{"formula": "am-Ga2O3", "case": "O atom (of a hydroxyl; neighbours Ga at 1.94 Å (which has 5 O), Ga at 1.97 Å (5 O); H at 0.968 Å; 0.97 Å from the defect) at interstitial H (charge +1; as a hydroxyl; nearest metals Ga at 2.4 Å, Ga at 2.5 Å, Ga at 3.0 Å, Ga at 3.3 Å and Ga at 3.4 Å), broadening of 1 eV, energy axis shifted so the ZnO peak matches experiment", "xc": "r²SCAN with half a core hole", "remark": "such values missed their lab check; a learned potential made the glass", "onset of the O K-edge absorption (where the cross-section reaches 0.25 Mb) [eV]": 534.70, "centroid of the O K-edge absorption (over 528 to 548 eV) [eV]": 540.43, "peak energy of the O K-edge absorption (1st of 2 peaks) [eV]": 536.7, "peak energy of the O K-edge absorption (2nd of 2 peaks) [eV]": 538.2}
{"formula": "tetragonal polymorph of Hf0.5Zr0.5O2 (P42/nmc) with 9.38% of its cation sites taken by Al and 9.38% by P", "case": "stress-free, Hf13Zr13Al3P3O64 SQS supercell, one configuration", "xc": "DFT (LDA)", "remark": "the same calculation in r2SCAN+rVV10 missed its lab check; the tetragonal cell is distorted, and is tetragonal only on average", "mean static permittivity (at fixed strain)": 24.7, "lowest principal static permittivity (at fixed strain)": 19.2, "middle principal static permittivity (at fixed strain)": 25.4, "highest principal static permittivity (at fixed strain)": 29.6}
{"formula": "Ti", "sg": "P63/mmc", "case": "H migration by the interstitial mechanism", "xc": "r²SCAN+rVV10 on rescaled r²SCAN geometries", "remark": "the same calculation in r2SCAN missed its lab check on activation energies", "migration barrier for diffusion in three dimensions (without zero-point energy) [eV]": 0.57, "migration barrier for diffusion in three dimensions (with zero-point energy from r2SCAN) [eV]": 0.59}
{"formula": "a-InGaZnO4 model prepared by cooling at 270 K/ps", "case": "O atom (bonded to 3 In and 1 Ga at 2.14 to 2.22 Å), pristine, quenched model 5", "xc": "r²SCAN with semicore states", "remark": "such values missed their lab check; a learned potential made the glass; the sign means little, as η is near 1", "quadrupole coupling C_Q of ¹⁷O [MHz]": -1.32}
{"formula": "gaseous Mo(NMe2)", "case": "name: (dimethylamido)molybdenum", "xc": "r²SCAN-D4//ωB97X-D3(BJ)", "remark": "not checked against measurements", "vertical ionization energy [eV]": 6.10, "adiabatic ionization energy [eV]": 6.07, "vertical electron affinity [eV]": 0.35, "adiabatic electron affinity [eV]": 0.40, "anion vertical detachment energy [eV]": 0.40}
{"formula": "m-hafnium(IV) oxide", "case": "Rh dopant on a Hf site (Rh(Hf)), net magnetization 1 μB (q = -2), 0 μB (q = -3), metastable geometry for q = -3", "xc": "HISS", "mass-weighted displacement ΔQ between the charge states (-2/-3) [amu^½ Å]": 7.61, "largest displacement of an atom between the charge states (-2/-3) [Å]": 1.02}
{"formula": "wurtzite ZnO", "sg": "P63mc", "case": "interstitial N, charge +1, spin 1, about Cs symmetry, nucleus: Zn with 4 O at 1.92 to 2.13 Å, 2.85 Å from the atom with the most spin", "xc": "hybrid DFT (HSE06)", "remark": "the isotropic part lacks core polarization", "principal ⁶⁷Zn hyperfine value (smallest in size) [MHz]": 1.51, "principal ⁶⁷Zn hyperfine value (middle in size) [MHz]": 1.82, "principal ⁶⁷Zn hyperfine value (largest in size) [MHz]": 4.60}
{"formula": "reaction Ir(CH3NC(CH3)NCH2)* → Ir* + CH3NC(CH3)NCH2* on Al/Ir-terminated IrAl(110)", "xc": "r²SCAN+rVV10//rev-vdW-DF2", "remark": "this method puts whole depositions too far uphill", "reaction energy (each species adsorbed separately) [eV]": 0.12}
{"formula": "TiN(111)/orthorhombic Hf0.5Zr0.5O2/TiN(111) stack with 5.6 additional O atoms per nm²", "case": "Ti atom (bonded to 3 N at 2.08 to 2.23 Å, 1 C at 2.09 Å and 2 O at 2.18 to 2.19 Å; bonded to the added C; in the electrode's outer plane that the polarization points away from) at C on O's site (1.4 Å outside the electrode's outer plane that the polarization points away from) in a stack", "xc": "LAK ΔSCF on r²SCAN geometries", "remark": "atoms' shifts narrowly missed their lab check; one small model of the interface; the oxide has a head-to-head domain wall", "core-level Ti 2p binding-energy shift (relative to the same atom without the defect) [eV]": 0.01}
{"formula": "H-terminated Si0.5Ge0.5(100)-(2×1) (one H per dimer atom)", "case": "reaction Si-H* + HfCl4 → Si-Cl* + HfHCl3, slab cell with a surface area of 1.22 nm²", "xc": "ωB97M-V//r²SCAN+rVV10", "remark": "not checked against measurements; one random arrangement of the alloy", "reaction energy (from the separated reactants to the adsorbed products) [eV]": 0.35, "reaction energy (from the separated reactants to the separated products) [eV]": 1.07, "desorption energy of the gaseous product [eV]": 0.72}
{"formula": "XeF2 on a (2×2)-O overlayer at fcc hollows on Ir(111), θ_O = 1/4 ML", "case": "adsorbed without dissociation, 0.98/nm²", "xc": "r²SCAN+rVV10", "remark": "at best metastable, as a reacted form is lower in r2SCAN+rVV10", "deformation energy of the surface [eV]": 0.00, "deformation energy of the adsorbate [eV]": 0.00, "interaction energy of the deformed adsorbate and surface [eV]": -0.47, "nonlocal dispersion term of the adsorption energy [eV]": -0.33, "zero-point energy change on adsorption [eV]": 0.01, "highest harmonic wavenumber of the adsorbate [cm-1]": 531}
{"formula": "4H-carborundum", "sg": "P63mc, #186", "case": "vacancy–P complex (V(Si)–P(C)), h site of Si, k site of C, net magnetization 0 μB in the -1 charge state and 1 μB in the -2 charge state, -2 charge state in a metastable structure", "xc": "hybrid DFT (HSE06)", "remark": "the same atoms are lower as another defect", "transition level above valence band (-1/-2) [eV]": 2.64, "transition level below conduction band (-1/-2) [eV]": 0.50}
{"formula": "reaction Ti(CH3CH(CH3)O)4(NH2)* → Ti(CH3CH(CH3)O)4(NH)* + H* on N/Ti-terminated TiN(100)", "xc": "RPBE//rev-vdW-DF2", "remark": "this method puts whole depositions too far uphill", "reaction energy (each species adsorbed separately) [eV]": 0.88}
{"formula": "breaking of the Si–C bond in Si(OH)3-CH2SiH3 (model cluster for SiC or SiCO) by aqueous HF", "case": "dissociative mechanism, 2 additional explicit waters, etchant concentration 1 mol/L", "xc": "DLPNO-CCSD(T)/CBS//B3LYP-D4 plus ωB97M-V/SMD solvation", "remark": "this method missed its lab check", "Gibbs energy of the reactant complex relative to the separated reactants (25 °C) [kJ/mol]": 25.5, "Gibbs energy of the first transition state relative to the separated reactants (Si-C breaks and 2 H transfers, 25 °C) [kJ/mol]": 170.5, "Gibbs energy of the intermediate relative to the separated reactants (with the bond broken and nothing in its place, 25 °C) [kJ/mol]": 130.2, "Gibbs energy of the second transition state relative to the separated reactants (Si-F forms and 2 H transfers, 25 °C) [kJ/mol]": 151.4, "Gibbs energy of the product complex relative to the separated reactants (25 °C) [kJ/mol]": -86.5}
{"formula": "Si(111) with one H on each top Si atom", "case": "etch step (*Si)3SiH + CF2(g) → (*Si)2SiH-CF2-*Si (CF2 inserting into the Si-Si back bond), A = 1.15 nm² per surface cell", "xc": "rev-vdW-DF2//r²SCAN+rVV10", "remark": "not checked against measurements", "adsorption energy before reaction (negative if bound) [eV]": -0.11, "reaction energy (from the separated reactants to the product) [eV]": -1.13}
{"formula": "an adlayer of RuCp on Ru/Si-terminated CsCl-type RuSi(110)", "case": "0.97 nm² cell", "xc": "r²SCAN+rVV10//rev-vdW-DF2", "remark": "not checked against measurements; lies above a mixture of thinner and denser layers in rev-vdW-DF2; may be too high, as it was run without spin", "mean formation energy per adsorbate (2.1 per nm², against Ru(s), CH4(g) and H2(g)) [eV]": 6.00}
{"formula": "substrate-free Hf0.5Zr0.5O2 film 12 cation layers thick, cut parallel to the (101) plane of the non-polar Pbcn crystal", "case": "indices based on a 4.9 × 5.7 × 5.2 Å unit cell, layered Hf/Zr ordering, bare surfaces", "xc": "r²SCAN+rVV10", "remark": "the same calculation in HSE06 missed its lab check; the k-mesh can miss a band edge", "ionisation energy (from the bulk band edge, face with the higher vacuum level) [eV]": 7.32, "ionisation energy (from the bulk band edge, face with the lower vacuum level) [eV]": 7.25}
{"formula": "bare ruthenium(0001)", "case": "HfCl4 adsorbed on a full inhibitor layer of methanethiol (bound by MeSH → CH3S* + ½ H2; 6.3 per nm²), less one molecule per cell,, slab cell with a surface area of 1.57 nm²", "xc": "r²SCAN+rVV10", "remark": "not checked against measurements", "molecular adsorption energy (negative if bound) [eV]": -1.91}
{"formula": "Hf5ZnSb3 (hafnium zinc antimonide)", "sg": "P63/mcm, #193", "case": "at the r2SCAN equilibrium geometry", "xc": "r²SCAN + Boltzmann transport with a constant mean free path", "remark": "this method missed its lab check; the bands' parts of the mean Hall coefficient nearly cancel, so unequal scattering could change even its sign", "ordinary weak-field Hall coefficient at 295 K (negative if electron-like) (field along a) [×10⁻¹⁰ m³/C]": 5.32, "ordinary weak-field Hall coefficient at 295 K (negative if electron-like) (field along c) [×10⁻¹⁰ m³/C]": -12.4, "ordinary weak-field Hall coefficient at 295 K (negative if electron-like) (averaged over directions) [×10⁻¹⁰ m³/C]": -0.571}
{"formula": "LuPdGa2 intermetallic", "sg": "Cmcm, #63", "case": "r2SCAN-relaxed structure, a < c < b", "xc": "DFT (r2SCAN)", "mean Fermi velocity [×10⁵ m/s]": 6.94}
{"formula": "carbon-bridged OSG (SiCOH) with bridging CH2:O = 1:3 (model Si32C16O48H32)", "case": "reaction Si-C + HF → Si-F + H-C of one molecule with one Si-C bond, for one representative 1.85 Å Si–C bond, attacked Si coordinated by 2 O and 2 C, leaving C by 2 H and 2 Si, at 105°, 109° and 118° to the breaking bond", "xc": "r²SCAN+rVV10", "remark": "this method missed its lab check on reaction energies; the glass is a bond-switching model", "free energy of reaction (each gas at 1 bar, 25 °C) [eV]": -0.23, "free energy of reaction (each gas at 1 bar, 400 °C) [eV]": 0.34, "free energy of reaction (each gas at 1 bar, 900 °C) [eV]": 1.08}
{"formula": "amorphous InGaO_x (In/Ga = 1/1)", "case": "Ga atom (neighbours O at 1.81, 1.82 and 1.87 Å; nearest metal Ga at 3.12 Å; 1.87 Å from the defect) at an O vacancy (charge +1; the missing O was bonded to 1 In and 2 Ga; nearest metals Ga at 1.8 Å, Ga at 1.9 Å, In at 2.3 Å, In at 3.5 Å and Ga at 3.6 Å)", "xc": "LAK on r²SCAN geometries", "remark": "not checked against measurements; a learned potential made the glass; the isotropic part lacks core polarization; this form is never the stable one in HSE06", "isotropic ⁶⁹Ga hyperfine coupling [MHz]": 494, "principal ⁶⁹Ga hyperfine value (smallest in size) [MHz]": 451, "principal ⁶⁹Ga hyperfine value (middle in size) [MHz]": 457, "principal ⁶⁹Ga hyperfine value (largest in size) [MHz]": 574}
{"formula": "amorphous WO3 with 4.1 OH per nm² (a model of tungsten's native oxide)", "case": "reaction aniline → C6H7N(H)* (in which the surface's O-H bond parts, with what it took from the surface in brackets), 1.46 nm² cell, gas at 10 Pa", "xc": "transition-state theory on HSE06-D3(BJ)//r²SCAN+rVV10", "remark": "r2SCAN+rVV10 missed its lab check on sticking probabilities; no saddle was found; one patch of a glass that a learned potential made; the product can fall back, so it assumes a further step that takes 1 s", "log10 of the net rate per site in s⁻¹, ignoring competing reactions (150 °C)": 0.6, "log10 of the net rate per site in s⁻¹, ignoring competing reactions (250 °C)": -2.1, "log10 of the net rate per site in s⁻¹, ignoring competing reactions (350 °C)": -4.0, "log10 of the net rate per site in s⁻¹, ignoring competing reactions (450 °C)": -5.3}
{"formula": "aqueous cleavage of the Si-O bond of Si(OH)3-OSiH3 (a cluster model of SiO2) by water (helped by acetic acid)", "case": "3 additional explicit H₂O, etchant at 1 mol L⁻¹, associative reaction path", "xc": "PBE0-D3(BJ)/SMD//B3LYP-D4", "remark": "this method missed its lab check", "Gibbs energy barrier at 25 °C (largest rise from the reactants or any minimum reached first) [kJ/mol]": 76.8, "log10 of the Eyring rate per bond in s⁻¹ (25 °C, 1 mol/L of etchant)": -0.7}
{"formula": "hexagonal La2O3", "sg": "P-3m1", "case": "Gd on La's site", "xc": "DFT (r2SCAN)", "distance from the Gd atom to its nearest neighbour, O (charge +2) [Å]": 2.21, "displacement of the Gd atom from the lattice site (charge +2) [Å]": 0.32}
{"formula": "defective rutile TiO2 with 2 O substituted by N and 1 additional O atom removed in a cell of 8 formula units", "case": "most stable configuration found, fully relaxed cell, orthorhombic Imm2, parent rutile axes with a ≤ b", "xc": "PBEsol on r²SCAN+rVV10 geometries", "remark": "this method missed its lab check", "optical permittivity along a": 6.94, "optical permittivity along b": 6.94, "optical permittivity along c": 8.41}
{"formula": "gas-phase dissociative ionization e⁻ + SnH3(OSiMe3) → SnH2(OSiMe3) + H⁺ + 2 e⁻", "xc": "ωB97M-V//ωB97X-D3(BJ)", "remark": "not checked against measurements", "thermochemical threshold energy at 0 K [eV]": 16.60}
{"formula": "rutile (titanium(IV) oxide)", "case": "Li interstitial (Li(i)), at the chemical-potential limit giving the lowest formation energy, Δμ(Li) = -1.84 eV (elemental reference)", "xc": "r²SCAN with HSE06 band edges + a polaron self-interaction correction", "remark": "a lower state may be missing; not checked against measurements", "formation energy with Fermi level at valence band top (charge 0) [eV]": 0.82}
{"formula": "one F atom replacing one O atom in amorphous In-Ga oxide (In:Ga atomic ratio 1:5)", "case": "charge state +1, F⁻ ion bound to Ga (1.89 Å), Ga (2.04 Å) and Ga (2.17 Å)", "xc": "DFT (r2SCAN)", "remark": "a learned potential made the glass", "highest harmonic wavenumber of the defect's atoms, with the host held [cm-1]": 503, "Bader charge of that F [e]": -0.79}
{"formula": "SrPd2Ge2", "sg": "I4/mmm", "case": "r2SCAN structure", "xc": "r²SCAN + spin-orbit coupling + Boltzmann transport with a constant mean free path", "remark": "not checked against measurements", "transverse orbital magnetoresistance Δρ/ρ (averaged over three axes, with field times mean free path at 100 T nm) [%]": 1.2, "transverse orbital magnetoresistance Δρ/ρ (averaged over three axes, with field times mean free path at 1000 T nm) [%]": 35, "longitudinal orbital magnetoresistance Δρ/ρ (averaged over three axes, with field times mean free path at 100 T nm) [%]": 0.66, "longitudinal orbital magnetoresistance Δρ/ρ (averaged over three axes, with field times mean free path at 1000 T nm) [%]": 16}
{"formula": "model 3 of the SiO2/Si(001) interface", "case": "O atom (bonded to 2 Si at 1.61 to 1.62 Å with an angle of 136°; 5.3 Å into the amorphous SiO2 from the interface) in a stack", "xc": "r²SCAN ΔSCF on HSE06 geometries", "remark": "atoms' shifts narrowly missed their lab check; one small model of the interface", "core-level O 1s binding-energy shift (relative to the mean line inside the amorphous SiO2) [eV]": -0.05}
{"formula": "Na–Hg pair (neutral atoms, isolated)", "case": "lowest-lying state found, classical elastic scattering, repulsive part of the interaction, vs. relative kinetic energy", "xc": "scalar-relativistic MP2", "remark": "not checked against measurements", "momentum-transfer cross section (at 100 eV) [Å²]": 3.93, "momentum-transfer cross section (at 300 eV) [Å²]": 2.34, "momentum-transfer cross section (at 1000 eV) [Å²]": 1.19}